First-principles data

transition-state theory on rev-vdW-DF2//r2SCAN+rVV10 run on otherwise clean Si0.5Ge0.5(001)-2×1, strained to the lattice of Si (−2.0%), reaction SiH2Cl* → SiHCl* + H* (decomposition of an adsorbed fragment; the group's H moves to a surface Si atom that is two bonds from its site, and its Si atom bonds to a surface Ge atom that is two bonds from its site) at the two atoms of one dimer (Si-SiH2Cl and Si-Cl), 2.36 nm² cell (remark: r2SCAN+rVV10 missed its lab check on barriers; a state with two lone dangling bonds may have a lower, spin-polarized form; one random arrangement of the alloy; the saddle may be that of another motion) finished: log10 of the rate constant of crossing the barrier in s⁻¹ (400 °C) = 8.0, log10 of the rate constant of crossing the barrier in s⁻¹ (600 °C) = 9.0, log10 of the rate constant of crossing the barrier in s⁻¹ (800 °C) = 9.6, log10 of the rate constant of crossing the barrier in s⁻¹ (1000 °C) = 10.1
one-shot HSE06 on r2SCAN+rVV10 orbitals and geometries run on polar o-phase (Pca21) HfO2 (011) film with 8 layers of metal ions and vacuum on both sides, spontaneous polarization along c, positive termination gains 2 F⁻ and negative termination has 2 O swapped for F, both per 37 Å² (remark: this method missed its lab check; it may have no barrier to the lower form; only metastable; the k-mesh can miss a band edge) finished: ionisation energy (from the bulk band edge, polarization's positive face) = 7.05 eV, ionisation energy (from the bulk band edge, polarization's negative face) = 6.69 eV
CCSD(T)//PBE0-D3(BJ) run on the gas-phase reaction BiH2(NEtMe) → BiH3 + MeN=CHMe (remark: not checked against measurements) finished: activation enthalpy at 298 K (one step) = 249.7 kJ/mol
HSE06 run on zinc-blende GaP, H interstitial, in the q = +1 charge state (remark: rough, as an atom is too loosely held to be harmonic) finished: stretching force constant between H and P (the nearest P) = 18.7 eV/Å², stretching force constant between H and Ga (the nearest Ga) = 0.8 eV/Å², stretching force constant between H and Ga (the 2nd to 4th nearest Ga) = 0.1 eV/Å², stretching force constant between H and P (the 2nd to 4th nearest P) = 0.5 eV/Å²
B3LYP-D4/C-PCM run on eighth intermediate in the aqueous cleavage of the Si-N bond of Si(NH2)3-NHSi(CH3)3 (a cluster model of SiCN) by H3PO4, 3 further explicit waters, etchant at 1 mol/L, associative path; at this point: adduct finished: Si-N distance (bond to the leaving group) = 1.989 Å
r2SCAN+rVV10 run on bare (0001) face of beta-Si3N4, Cl atom (bonded to Si of the surface; one of 3 alike) of reacted AlCl3 (split into Al (on N) and 3 × Cl (on Si)), surface coverage 0.67 nm⁻² (remark: the surface is metastable, as it has a lower form; other products may be lower) finished: bond length Cl-Si (to the surface) = 2.08 Å, height above the adsorbate-free surface's top heavy atom = 1.6 Å
r2SCAN on HSE06 geometries run on sapphire (Al2O3), C-for-Al substitution paired with the H interstitial, charge +1, spin 1/2, about C1 symmetry, nucleus: O with 1 C at 1.40 Å and 1 Al at 1.99 Å, 1.4 Å from the atom with the most spin (remark: this charge is never the stable one; in a test radical the isotropic part was over 25% off the all-electron value) finished: isotropic ¹⁷O hyperfine coupling a = -25.2 MHz, axial ¹⁷O hyperfine coupling b (A∥ = a + 2b) = -12.7 MHz
transition-state theory on optB88-vdW//r2SCAN+rVV10 run on amorphous SiO2 with 4.1 OH per nm², reaction [C6H4N3]* + HfCp(NMe2)3 → NMe2* + [C6H4N3]Hf(C5H5)(NMe2)2 (HfCp(NMe2)3 = (cyclopentadienyl)tris(dimethylamido)hafnium) at a full inhibitor layer of benzotriazole (bound by benzotriazole + OH* → C6H4N3* + H2O; 2.1 per nm²), 1.45 nm² cell, gas at 10 Pa (remark: not checked against measurements; an unconfirmed saddle; one patch of a glass that a learned potential made; the separated products may be too high; the slab has a lower form; with estimated vibrations) finished: log10 of the net rate per site in s⁻¹, ignoring competing reactions (150 °C) = -5.6, log10 of the net rate per site in s⁻¹, ignoring competing reactions (250 °C) = -5.3, log10 of the net rate per site in s⁻¹, ignoring competing reactions (350 °C) = -5.3
optB88-vdW//r2SCAN+rVV10 run on W(110) (clean surface), reaction Mo(C6H6)2 → C12H11Mo* + H* (by C-H scission) at a full inhibitor layer of aniline (bound by aniline → C6H6N* + ½ H2; 2.0 per nm²), less one molecule per cell,, lateral cell area: 1.48 nm² (remark: not checked against measurements; a structure isn't fully relaxed) finished: reaction energy (from the separated reactants to the adsorbed products) = -4.00 eV
RPBE + transition-state theory with r2SCAN vibrations run on orthorhombic RhSi (space group Pnma, orthorhombic), 0.2 at% Rh above stoichiometry (remark: the same calculation in r2SCAN missed its lab check on diffusion in compounds; a lower path may exist) finished: Arrhenius activation energy at 300 °C of the net-transport (not tracer) diffusivity of Rh (along b) = 0.74 eV, log10 of the net-transport (not tracer) diffusivity of Rh in cm²/s at 100 °C (along b) = -17.1, log10 of the net-transport (not tracer) diffusivity of Rh in cm²/s at 300 °C (along b) = -13.6, log10 of the net-transport (not tracer) diffusivity of Rh in cm²/s at 400 °C (along b) = -12.7
r2SCAN run on cubic AsB (space group F-43m, cubic), vacant As lattice site, in the q = +1 charge state (remark: a lower structure may have been missed; this charge state may not be the stable one) finished: distance from the vacant site to B (the 4 nearest B) = 2.22 Å
transition-state theory on r2SCAN+rVV10 run on bare Ru(0001), reaction MoO2Cl2 → MoOCl2* + O* at a full inhibitor layer of bis(dimethylamino)dimethylsilane (bound by SiMe2(NMe2)2 → SiC6H17N2* + ½ H2; 1.9 per nm²), 1.57 nm² cell, gas at 10 Pa (remark: not checked against measurements; from a constrained structure, not a true saddle; the adsorbed precursor is ionized, so this holds only at about one per cell; the inhibitors move aside, over an unknown barrier; the rate leaves out the wait in a deeper state, so may be far too fast; the top may be a constrained point on the way into the layer; with estimated vibrations) finished: log10 of the prefactor of the reaction from the adsorbed state in s⁻¹ (400 °C) = 12.2, log10 of the rate constant of the reaction from the adsorbed state in s⁻¹ (400 °C) = 10.3
rev-vdW-DF2 run on CH3OH* + F* → CH3O* + HF* on Rh(111) (remark: this method missed its lab check; a lower minimum lies just before the saddle) finished: activation barrier from the separately adsorbed reactants = 0.09 eV
CCSD(T)//ωB97X-D3(BJ) run on gas-phase conversion of TiBr4 to Ti(OOH)Br3 via protonolysis by H2O2 with release of HBr (remark: the same calculation in ωB97M-V missed its lab check on activation energies; its basis overbinds saddles with such heavy atoms, so the barrier is probably too low) finished: activation enthalpy at 298 K (from separated reactants, singlet path) = 20.4 kJ/mol
r2SCAN-D4//ωB97X-D3(BJ) run on homogeneous gas reaction in which MoOCl3 and BH3 swap ligands to yield MoH(O)Cl2 and BH2Cl (remark: not checked against measurements) finished: transition-state enthalpy at 298 K (relative to the separated reactants, doublet path, step 2 of 2) = -76.3 kJ/mol
transition-state theory on optB88-vdW//r2SCAN+rVV10 (no better than guessing on published processes) run on bare Mo(110) versus dried amorphous SiO2, with strained, exposed Si and 1.4 free OH per nm², initial uptake of MoO2Cl2 after the inhibitor aniline (100 Pa; a full layer wherever it stays), precursor at 10 Pa (remark: r2SCAN+rVV10 missed its lab check on sticking probabilities; first steps on ideal surfaces, not a film's selectivity; one patch of a glass that a learned potential made; the limits are for a further step that takes 1 s or no time; the slab has a lower form; this approach missed its lab check on selectivity; uptake on Mo(110) may be too high; uptake on dried SiO2 is rough) finished: lower limit of log10 of the uptake rate on Mo(110) over that on dried SiO2 (250 °C) = -5.6, upper limit of log10 of the uptake rate on Mo(110) over that on dried SiO2 (250 °C) = 6.0
transition-state theory on HSE06-D3(BJ)//r2SCAN+rVV10 run on Cu2O(100) with 5.6 bridging OH per nm² (a model of copper's native oxide), reaction O-H* + Mo(NtBu)2(NMe2)2 → O-Mo(NtBu)(NHtBu)(NMe2)2* (Mo(NtBu)2(NMe2)2 = bis(tert-butylimido)bis(dimethylamido)molybdenum), 1.43 nm² cell, gas at 10 Pa (remark: r2SCAN+rVV10 missed its lab check on sticking probabilities; a higher saddle may lie on the way; an unconfirmed saddle; from a constrained structure, not a true saddle; with estimated vibrations) finished: log10 of the rate constant of the reaction from the adsorbed state in s⁻¹ (250 °C) = 3.1
r2SCAN+rVV10 run on hexagonal C (space group P63/mmc, hexagonal), graphitic lattice, stretched along [2-1-10], otherwise stress-free finished: transverse strain (along [0001], at 15% tensile strain) = -0.1 %, transverse strain (along [0001], at 17.5% tensile strain) = -0.4 %, transverse strain (along [0001], at 18.8% tensile strain) = -0.7 %, transverse strain (along [0001], at 19.4% tensile strain) = -1.0 %, transverse strain (along [0001], at 20% tensile strain) = -0.6 %, transverse strain (along [0001], at 22.5% tensile strain) = -0.9 %
r2SCAN-D4//ωB97X-D3(BJ) run on Br atom loss from gaseous HfClBr to form HfCl (remark: not checked against measurements) finished: bond dissociation energy at 0 K = 4.74 eV
r2SCAN+rVV10 run on GaAs(110), with one OH on each top Ga and one H on each top As, etch step *Ga + *AsH2 + HCl(g) → *Ga-Cl + AsH3(g) (HCl turning AsH2 into AsH3; once the site has reacted with 1 HCl), lateral cell area of 1.35 nm² (remark: not checked against measurements; a surface atom is also pulled from its site; the surface is metastable, as it has a lower form) finished: reaction energy (from the separated reactants to the separated products) = 0.17 eV, reaction energy (from the separated reactants to the adsorbed products, before desorption) = 0.02 eV
G0W0@r2SCAN + r2SCAN relaxation energies run on α-TeO2 (space group P41212), P on Te's site (remark: a charge may not be stable; the host's gap may be too narrow; the carriers probably lie mostly on the host's atoms; not converged with the cell's size; not checked against measurements) finished: transition level above valence band (+1/0) = 2.54 eV, transition level above valence band (0/-1) = 2.57 eV
r2SCAN run on 4H-CSi, Cl-for-C substitution paired with a vacant C site, kk configuration on C sites, total magnetic moment 0 μ_B for q = +3 and 1 μ_B for q = +2, metastable configuration for q = +3 (remark: from an extrapolated curve; such barriers missed their lab check, and real ones can be far lower) finished: classical capture barrier from the configuration-coordinate curves (electron capture at charge +3) = 0.93 eV
PBE0-D3(BJ)//ωB97X-D3(BJ) run on gas-phase dissociation SiF3(SMe) → SiF3 + SMe (remark: not checked against measurements) finished: bond dissociation energy at 0 K = 3.88 eV
r2SCAN+rVV10//rev-vdW-DF2 run on surface reaction SiCl* + H* → HCl* + Si* on the Ir(111) surface (remark: not checked against measurements) finished: reaction energy (each species adsorbed separately) = 1.87 eV
rev-vdW-DF2 run on the reaction TiCl4* → TiCl3* + Cl* on Si-terminated TiSi(210) (axes b < c < a) finished: Ti-Cl distance in the transition state (breaking bond) = 2.88 Å, magnitude of the transition state's imaginary frequency (rigid slab) = 49 cm-1, net Bader charge on the adsorbate in the transition state = -1.04 e, zero-point correction to the forward barrier = -0.02 eV
HSE06 run on freestanding hexagonal BN monolayer with one B atom replaced by C and one H atom adsorbed next to it (remark: such sites, shapes and spins missed their lab check) finished: distance from the C atom to its nearest neighbour, H (charge +1) = 1.14 Å, Bader charge of the C atom (charge +1) = 1.06 e, distance from the H atom to its nearest neighbour, C (charge +1) = 1.14 Å, Bader charge of the H atom (charge +1) = 0.12 e, net spin moment (charge 0) = 0.0 μB, distance from the C atom to its nearest neighbour, H (charge 0) = 1.10 Å
LDA run on cation-codoped polar orthorhombic HfO2 containing Al (6.25% of cation sites) and Nb (6.25% of cation sites), fully relaxed, one Hf28Al2Nb2O64 SQS, uniform switching through the tetragonal P4_2/nmc structure (remark: the same calculation in r2SCAN+rVV10 missed its lab check; the tetragonal structure is distorted; real films switch at far lower fields) finished: intrinsic coercive field from the path's steepest slope (forward) = 13.6 MV/cm, intrinsic coercive field from the path's steepest slope (backward) = 15.2 MV/cm
r2SCAN run on LiTaO3 (space group R3c), LiNbO3-type structure, in compression along [0001], other stresses relaxed finished: transverse strain (perpendicular to the load and to [2-1-10], at 0.8% compressive strain) = 0.3 %, transverse strain (perpendicular to the load and to [2-1-10], at 2% compressive strain) = 0.6 %, transverse strain (perpendicular to the load and to [2-1-10], at 4% compressive strain) = 1.2 %, transverse strain (perpendicular to the load and to [2-1-10], at 6% compressive strain) = 1.9 %, transverse strain (perpendicular to the load and to [2-1-10], at 8% compressive strain) = 2.6 %, transverse strain (perpendicular to the load and to [2-1-10], at 10% compressive strain) = 3.3 %
r2SCAN+rVV10 run on otherwise hydrogen-saturated 2×1 silicon (001) surface, gain peak (mostly the antisymmetric C-H stretch of CH3 bonded to Si) in the infrared difference spectrum (after less before, reacting groups only, field normal to the surface, 20 cm-1 line width) of the step SiH3CH3(g) → SiH2CH3* + H* (at the two atoms of one dimer (bare Ge and bare Ge)), lateral cell size 2.4 nm² (remark: the product may have lower forms) finished: harmonic wavenumber = 3098 cm-1
r2SCAN+rVV10 run on Ru4 cluster on freestanding monolayer MoS2 with one in 16 top S atoms missing, not reacted with the substrate (remark: this method missed its lab check; rests on an intact structure that is metastable against reacting with the surface) finished: energy of the heaped or upright form less the flat-lying form = -0.33 eV
PBEsol on r2SCAN+rVV10 geometries run on a free-standing (112) film of 8 cation layers cut from tetragonal (P42/nmc) ZrO2, indexed on a 3.6 × 3.6 × 5.2 Å cell, with 3 HF taken up on each face per 37 Å² cell (remark: not checked against measurements; it may have no barrier to the lower form; only metastable) finished: surface energy (mean of both faces, relative to the crystal and free HF at 0 K) = -0.96 J/m², energy relative to the bulk monoclinic (P21/c) phase and free HF at 0 K = -199.0 meV per cation, energy change from the bare film (per HF taken up, negative if favorable) = -1.964 eV
RPBE//rev-vdW-DF2 run on the reaction SiH4* + Br* → SiH3* + HBr* on Mo(110) precovered with 6.2 Br per nm², 1.12 nm² cell (remark: an adsorbed state may be short-lived; it may split as it lands; the barrier may be too high, as the path starts above the reactants' lowest state; only an estimate, as no saddle converged; further bonds break past the saddle) finished: activation barrier from the separately adsorbed reactants = 2.15 eV